At the AMSET without the carriers' screening of phonons (r2SCAN's bands fitted to HSE06's, with spin-orbit coupling) level, Ag2MgGeTe4 (Pmn21) (temperature: 900, bands: hse06, carriers: holes, doping: 19) shows a μp at 900 K from AMSET of 22 cm²/(V s), a μh (AMSET, 900 K, second-best axis) of 14 cm²/(V s), a polar optical phonon (POP) fraction of intrinsic hole scattering at 900 K of 90 %, a 1/τ_POP (holes, pure crystal, 900 K) of 107.3 per ps, a hole drift mobility μ computed using AMSET at a carrier density of 10¹⁹ cm⁻³ and 900 K of 18 cm²/(V s) and an AMSET-predicted p-type electrical conductivity at a carrier density of 10¹⁹ cm⁻³ and T = 900 K of 29 S/cm.
According to AMSET without the carriers' screening of phonons (r2SCAN's bands fitted to HSE06's, with spin-orbit coupling), ZrIBr (Pnnm) (temperature: 900, bands: hse06, carriers: holes, doping: 19) has a μp at 900 K from AMSET of 221 cm²/(V s), a μh (AMSET, 900 K, second-best axis) of 322 cm²/(V s), a polar optical phonon (POP) fraction of intrinsic hole scattering at 900 K of 73 %, a 1/τ_POP (holes, pure crystal, 900 K) of 8.5 per ps, a hole drift mobility μ computed using AMSET at a carrier density of 10¹⁹ cm⁻³ and 900 K of 80 cm²/(V s) and an AMSET-predicted p-type electrical conductivity at a carrier density of 10¹⁹ cm⁻³ and T = 900 K of 129 S/cm.